{"formula": "K2SrZn2Se3S", "sg": "P1", "xc": "r²SCAN", "atomic volume [Å^3/atom]": 28.2}